First-principles data

Task: estimate the HSE06 result for a Zn atom (bonded to 3 O at 1.97 to 2.16 Å and 1 Zn at 2.81 Å; 1.8 Å from the defect's centre; 2.9 Å into the amorphous InGaZn4O7 from the interface) at an O vacancy (charge 0; 2.2 Å into the amorphous InGaZn4O7 from the interface) in a stack of a-Al2O3/a-InGaZn4O7 stack (remark: one small model of the interface).
Answer: ground-state intrinsic atomic orbital charge q_IAO of Zn 1.19 e

Q: What does HSE06 give for a Zn atom (bonded to 4 O at 1.95 to 2.12 Å; 2.0 Å from the defect's centre; 1.5 Å into the amorphous InGaZn4O7 from the interface) at an O vacancy (charge 0; 0.6 Å into the amorphous InGaZn4O7 from the interface) in a stack of a-HfO2/a-InGaZn4O7 stack (remark: one small model of the interface)?
A: The ground-state intrinsic atomic orbital charge q_IAO of Zn is 1.46 e.